Simulation summary

Ra₂B₂O₅ (P1̄, #2) was studied in r2SCAN with spin–orbit coupling, where its VB spin splitting equals 0.00 meV, its coefficient α of the SOC-induced valence-band spin splitting equals 0.00 eV Å, its conduction-electron spin splitting equals 0.00 meV and its spin-splitting coefficient αCB equals 0.00 eV Å. Ag₂HgPdCl₆ (P1̄, #2) was studied in r2SCAN+rVV10, where its per-atom electron population of the occupied Cl(3p) states equals 5.5 and its band center ε_3p − E_VBM of occupied Cl states equals -2.72 eV.